Computed values

compound & case & method & remark & result \\
\hline
surface reaction TaBr5* + Al* → TaBr4* + AlBr* on the Al-terminated Al3Ta(110) surface & - & harmonic transition-state theory on rev-vdW-DF2 & this method missed its lab check on barriers; the surface itself rearranges; the saddle has no imaginary mode on a rigid slab; a lower path, on which other bonds change too, may exist; further bonds break past the saddle & log10 of the backward rate constant in site⁻¹ s⁻¹ at 300 °C and unit coverages -0.3 \\
the reaction CH3OH* + F* → CH3O* + HF* on Ir(111) & - & harmonic transition-state theory on optB88-vdW//rev-vdW-DF2 & the same calculation in rev-vdW-DF2 missed its lab check on barriers & log10 of the backward rate constant in site⁻¹ s⁻¹ at 300 °C and unit coverages 12.9 \\
the reaction Cu(acac)2* → Cu(CH3C(O)CHC(CH2)O)(acac)* + H* on Al-terminated θ-CuAl2(001) & acac: acetylacetonate & harmonic transition-state theory on optB88-vdW//rev-vdW-DF2 & the same calculation in rev-vdW-DF2 missed its lab check on barriers; the surface itself rearranges; a bond is so stretched that an adsorbate may be little more than its pieces; it probably has a faster way to split & log10 of the backward rate constant in site⁻¹ s⁻¹ at 300 °C and unit coverages -0.7 \\
reaction cyclo[CH2CH2CH2CHCHCH]* → chd* + H* on Si-terminated C49-TiSi2(021) (axes a < c < b) & chd: 1,3-cyclohexadiene & harmonic transition-state theory on optB88-vdW//rev-vdW-DF2 & the same calculation in rev-vdW-DF2 missed its lab check on barriers & log10 of the backward rate constant in site⁻¹ s⁻¹ at 300 °C and unit coverages 5.3 \\
dissociation of adsorbed CH3OH into adsorbed CH2OH and H on Mo(110) with 2.3 preadsorbed Cp ligands per nm² & lateral cell area: 1.75 nm² & harmonic transition-state theory on RPBE//rev-vdW-DF2 & - & log10 of the backward rate constant in site⁻¹ s⁻¹ at 300 °C and unit coverages 3.4 \\
reaction C6H6* → cyclo[CCHCHCHCHCH]* + H* on Si-terminated tetragonal MoSi2(112) & - & harmonic transition-state theory on RPBE//rev-vdW-DF2 & - & log10 of the backward rate constant in site⁻¹ s⁻¹ at 300 °C and unit coverages -1.4; log10 of the reactive uptake coefficient per gas-surface collision at T = 300 °C -11.6 \\
reaction Ni(acac)* → Ni* + acac* on Al/Ni-terminated NiAl(110) precovered with 12.8 Al per nm² & 0.94 nm² cell, acac: acetylacetonate & harmonic transition-state theory on rev-vdW-DF2 & this method missed its lab check on clean surfaces' barriers; the surface itself rearranges & log10 of the backward rate constant in site⁻¹ s⁻¹ at 300 °C and unit coverages 4.0 \\
the reaction Al(CH3)2I* → Al(CH3)2* + I* on Al-terminated γ-TiAl(110) & - & harmonic transition-state theory on rev-vdW-DF2 & this method missed its lab check on barriers; no saddle, as the path falls straight to the products; a reactant or product has no intact minimum; further bonds break past the saddle & log10 of the backward rate constant in site⁻¹ s⁻¹ at 300 °C and unit coverages 12.3 \\
reaction Ru(dmbd)(CO)3* + O* → Ru(CO)3* + CH3C(CH2)C(CH2)(CH3)O* on Ru(0001) & dmbd: 2,3-dimethylbutadiene & harmonic transition-state theory on r²SCAN+rVV10//rev-vdW-DF2 & the same calculation in rev-vdW-DF2 missed its lab check on barriers; only an estimate, as no saddle converged & log10 of the backward rate constant in site⁻¹ s⁻¹ at 300 °C and unit coverages 0.8 \\
SiClI3* -> SiClI2* + I* on δ-Ni2Si(100) with Ni termination, in the b < a < c setting & - & harmonic transition-state theory on rev-vdW-DF2 & this method missed its lab check on barriers; a bond is so stretched that an adsorbate may be little more than its pieces; the saddle has no imaginary mode on a rigid slab; the barrier may be too low, as DFT didn't follow the whole path; the saddle is mainly another motion than the bond's breaking & log10 of the backward rate constant in site⁻¹ s⁻¹ at 300 °C and unit coverages -6.9 \\
reaction star-C4* → CCC* + C* on Co/Si-terminated CoSi(100) & star-C4: three bare carbon atoms around a fourth & harmonic transition-state theory on optB88-vdW//rev-vdW-DF2 & the same calculation in rev-vdW-DF2 missed its lab check on barriers; the surface itself rearranges & log10 of the backward rate constant in site⁻¹ s⁻¹ at 300 °C and unit coverages 1.7 \\
the reaction ZnF2* → ZnF* + F* on W(110) & - & harmonic transition-state theory on r²SCAN+rVV10//rev-vdW-DF2 & the same calculation in rev-vdW-DF2 missed its lab check on barriers; no saddle, as the path falls straight to the products & log10 of the backward rate constant in site⁻¹ s⁻¹ at 300 °C and unit coverages 10.1; log10 of the reactive uptake coefficient per gas-surface collision at T = 300 °C 0.0 \\
transformation of surface-bound MoO2(NH)Cl into surface-bound MoO2(HCl)N on the Mo/N-terminated (001) facet of β-phase Mo2N & - & harmonic transition-state theory on r²SCAN+rVV10//rev-vdW-DF2 & the same calculation in rev-vdW-DF2 missed its lab check on barriers & 300 °C reverse rate constant, log10(k/s⁻¹) 12.0 \\
elementary step SiH4(ads) + Cl(ads) → SiH3(ads) + HCl(ads) on the Si-terminated (111) surface of CoSi2 & - & harmonic transition-state theory on r²SCAN+rVV10//rev-vdW-DF2 & the same calculation in rev-vdW-DF2 missed its lab check on barriers; only an estimate, as no saddle converged & log10 of the backward rate constant in site⁻¹ s⁻¹ at 300 °C and unit coverages 8.6 \\
decomposition of adsorbed Rh(CO)4 to adsorbed Rh(CO)3 and adsorbed CO on Rh(111) with 4.0 preadsorbed O atoms per nm² & lateral cell area: 1.01 nm² & harmonic transition-state theory on r²SCAN+rVV10//rev-vdW-DF2 & the same calculation in rev-vdW-DF2 missed its lab check on clean surfaces' barriers; the layer rearranges into a higher form than its reference, and a lower one may exist; the search may have missed a lower arrangement of the layer; the slab's lower magnetic state isn't used & log10 of the backward rate constant in site⁻¹ s⁻¹ at 300 °C and unit coverages 6.4 \\
conversion of adsorbed Rh(C2H5)F5 and adsorbed hydrogen into adsorbed RhF5 and adsorbed C2H6 on Al/Rh-terminated RhAl(110) & - & harmonic transition-state theory on optB88-vdW//rev-vdW-DF2 & the same calculation in rev-vdW-DF2 missed its lab check on barriers; the program warned about an electronic state; only an estimate, as no saddle converged; a reactant or product has no intact minimum & log10 of the backward rate constant in site⁻¹ s⁻¹ at 300 °C and unit coverages -15.7 \\